zinc blende GeSi, Na_Ge center by r²SCAN with HSE06 band edges (remark: not converged with the cell's size) -> (-2/-1) charge transition level above the VBM 0.78 eV, (-2/-1) charge transition level below the CBM 0.31 eV
Zn-atom interstitial in amorphous SiCN:H film material with hydrogen concentration of 39 at.%, ground-state site in each structural model, averaged over models by HSE06 on r²SCAN geometries (remark: not checked against measurements; the glass is a bond-switching model) -> (0/+2) charge transition level above the VBM 1.35 eV
hexagonal La2O3, C_O center, 1a site, nearest neighbours 6 La + 6 O, d_avg = 2.94 Å by DD-RSH-CAM (remark: r2SCAN misplaces the host's 4f levels; the host's gap may be too wide) -> (+2/+4) charge transition level above the VBM 3.39 eV, (+2/+4) charge transition level below the CBM 2.90 eV, (0/+2) charge transition level above the VBM 3.74 eV, (0/+2) charge transition level below the CBM 2.54 eV, (-1/0) charge transition level above the VBM 3.78 eV, (-1/0) charge transition level below the CBM 2.51 eV
zinc-blende ZnSe (space group F-43m), In on Zn's site by DD-RSH-CAM (remark: a charge may not be stable; this method missed its lab check) -> (-1/+1) charge transition level above the VBM 3.04 eV, (-1/+1) charge transition level below the CBM 0.04 eV
Cl on Zr's site in free-standing monolayer ZrNCl (β) by rev-vdW-DF2 (remark: the same atoms are lower as another defect; such values missed their lab check) -> (0/+1) charge transition level above the VBM 0.31 eV, (0/+1) charge transition level below the CBM 1.60 eV, (+1/0) charge transition level relative to the vacuum level -6.56 eV, (-1/0) charge transition level above the VBM 0.55 eV, (-1/0) charge transition level below the CBM 1.36 eV, (0/-1) charge transition level relative to the vacuum level -6.33 eV
Te-site vacancy in a freestanding trigonal-prismatic (2H) MoTe2 monolayer by hybrid DFT (HSE06) (remark: such values missed their lab check) -> (-1/0) charge transition level above the VBM 1.04 eV, (-1/0) charge transition level below the CBM 0.53 eV, (0/-1) charge transition level relative to the vacuum level -4.18 eV
YAG (Y3Al5O12) (space group Ia-3d), P_Y center by r²SCAN with HSE06 band edges (remark: the host's gap may be too narrow) -> (0/+2) charge transition level above the VBM 2.78 eV, (0/+2) charge transition level below the CBM 3.48 eV
α-As2Se3, Na_As center, 4e Wyckoff site, 3 Se neighbours, mean distance 2.42 Å by DD-RSH-CAM -> (0/+2) charge transition level above the VBM 0.60 eV, (0/+2) charge transition level below the CBM 1.59 eV, (-2/0) charge transition level above the VBM 1.43 eV, (-2/0) charge transition level below the CBM 0.76 eV
GeAsSe (space group Pnna), Ni_i center by DD-RSH-CAM (remark: a lower state may be missing; less sure for a partly filled d or f shell; this method missed its lab check) -> (+1/+2) charge transition level above the VBM 1.27 eV, (+1/+2) charge transition level below the CBM 1.21 eV
β-Si3N4 (space group P63/m), Pt_i center, μ_tot(q = 0) = 0 μB, μ_tot(q = -1) = 1 μB by DD-r²SCAN (remark: one charge is never the lowest (negative U)) -> (-1/0) charge transition level above the VBM 4.81 eV, (-1/0) charge transition level below the CBM 2.14 eV
monoclinic HfO2 (space group P21/c), W on Hf's site by hybrid DFT (HSE06) (remark: spin-orbit coupling matters here, and is left out; less sure for a partly filled d or f shell; the host's gap may be too narrow) -> (+1/+2) charge transition level above the VBM 2.81 eV, (+1/+2) charge transition level below the CBM 2.87 eV, (0/+1) charge transition level above the VBM 3.46 eV, (0/+1) charge transition level below the CBM 2.22 eV
cubic SrTiO3 (space group Pm-3m), Cr on Sr's site by hybrid DFT (HSE06) (remark: less sure for a partly filled d or f shell; the host's gap is unsure; this method missed its lab check) -> (+1/+3) charge transition level above the VBM 1.06 eV, (+1/+3) charge transition level below the CBM 2.27 eV, (0/+1) charge transition level above the VBM 2.93 eV, (0/+1) charge transition level below the CBM 0.40 eV